zincblende gallium(III) phosphide (F-43m), cadmium–magnesium complex (Cd_Ga–Mg_Ga), minimum-energy configuration at every charge state; HSE06 (remark: not checked against measurements); shift of the defect formation energy on -1.5% hydrostatic volume change, q = -1, Fermi level pinned at the valence band maximum: 133 meV; shift of the defect formation energy on +1.5% hydrostatic volume change, q = -1, Fermi level pinned at the valence band maximum: -132 meV; formation energy shift for q = -1 at EF = EV under -2% in-plane biaxial strain on (001), energetically preferred orientation: -4 meV; formation energy shift for q = -1 at EF = EV under +2% in-plane biaxial strain on (001), energetically preferred orientation: -413 meV; ΔE_form (-1% strain, uniaxial stress ∥ [110], q = -1, EF at VBM, most stable orientation): -84 meV; ΔE_form (+1% strain, uniaxial stress ∥ [110], q = -1, EF at VBM, most stable orientation): -106 meV
HfZrO4 (Pc), N on O's site next to W on Hf's site, an ordered alloy, in its lowest form at each charge; HSE06 (remark: the supercell may bias an open shell's anisotropy; not checked against measurements); shift of the defect formation energy on -1.5% hydrostatic volume change, q = -1, Fermi level pinned at the valence band maximum: 3 meV; shift of the defect formation energy on +1.5% hydrostatic volume change, q = -1, Fermi level pinned at the valence band maximum: 4 meV; strain-induced shift in formation energy under -2% in-plane biaxial strain on (001), q = -1, EF = E_VBM: -42 meV; strain-induced shift in formation energy under +2% in-plane biaxial strain on (001), q = -1, EF = E_VBM: 35 meV; formation energy change ΔE_form at the VBM for defect charge -1 (uniaxial stress ∥ [100], -1% strain): -37 meV; formation energy change ΔE_form at the VBM for defect charge -1 (uniaxial stress ∥ [100], +1% strain): 34 meV